{"formula": "Cs2SiTe3", "sg": "C2/m", "xc": "r²SCAN+rVV10", "ρ_calc [g/cm^3]": 4.30, "decomposition energy ΔEd (compound minus competing phases) [meV atom⁻¹]": -5, "cohesive energy (E_coh) [eV atom⁻¹]": 3.16}
{"formula": "Ba2PtGa", "sg": "Amm2", "xc": "DFT (PBEsol)", "Allen–Dynes logarithmic average frequency [meV]": 6.3, "clean-limit London penetration depth [nm]": 83, "ξ0 (clean limit) [nm]": 81, "superconducting gap anisotropy on the Fermi surface [%]": 33, "twice the first moment of the Eliashberg function α²F(ω) [meV²]": 62}